- ordered Ge0.25Si0.75 (P-4m2), point defect Y_Si, ordered alloy, 2g site coordinated by 2 Si and 2 Ge, mean distance 2.38 Å: r²SCAN with HSE06 band edges (remark: this method missed its lab check) most positive stable charge 1 e, lowest stable charge state q -1 e
- F on O's site in amorphous In-Ga oxide (In:Ga = 1:2), at an O site originally bonded to Ga at 1.78 Å, In at 2.05 Å, In at 2.12 Å, Fermi level at the conduction band minimum, against ½F2 and ½O2: DD-PBE0 (remark: a learned potential made the glass; not checked against measurements; one site in one model) defect formation energy, q = +1 -0.10 eV